Calculated properties

crystal & system & theory & shortest bond length from Zr to hydroxide [Å] & longest bond length from Zr to hydroxide [Å] \\
\hline
aqueous [Zr(OH)6]²⁻ ion & oct., spin mult. 1 & B3LYP-D4/C-PCM with no outer waters & 2.110 & 2.132 \\